* WSn3O8 in Pmmm, +1% biaxial strain in the (100) plane: GGA-PBEsol maximum first-shell bond length around tungsten 2.062 angstrom, strain along the (100) plane normal -0.788 %
* monoclinic HfWO5 in Pm, monoclinic, -3% equibiaxial strain in (010), other strain components zero: GGA-PBEsol (remark: doubtful) maximum first-shell bond length around tungsten 1.985 angstrom